Calculated properties

| Crystal | Symmetry | Case | Method | Result |
|---|---|---|---|---|
| Al1 Ga3 P4 | Amm2 | +2% biaxial strain in the (001) plane | PET-OMAD-S (machine-learned potential) | total energy per atom referenced to zero strain 5.835 meV per atom; avg. in-plane stress (+ = tension) 2.274 GPa |
| Ca1 F6 Rb2 Zn1 | P4/mmm | on the lattice of K2CaZnF6 | HSE06@PBE | computed smallest valence-to-conduction band gap at the same k-point 8.244 eV |